Simulation summary

compound; symmetry; system; functional; result
RbBrF2; P63/mmc, hexagonal; (0001) plane strained biaxially by -1%; DFT (LDA); "total energy per atom referenced to zero strain 0.290 meV per atom; average in-plane stress (tensile positive) -0.188 GPa"
LaHS2; P21/m, monoclinic; -1% [100] uniaxial strain; DFT (r2SCAN); "total energy per atom referenced to zero strain 0.447 meV per atom; uniaxial stress (tension positive) -0.652 GPa"
ordered ZnSe0.25S0.5Te0.25; Cm, monoclinic; +2.4% [100] uniaxial strain; DFT (r2SCAN); "total energy per atom referenced to zero strain 3.252 meV per atom; uniaxial stress (tension positive) 1.945 GPa"
Pb3CdSe4; C2/m, monoclinic; -2.25% (010) biaxial strain, out-of-plane dimension fixed; SevenNet-0 (machine-learned potential); "total energy per atom referenced to zero strain 9.997 meV per atom; average in-plane stress (tensile positive) -2.686 GPa"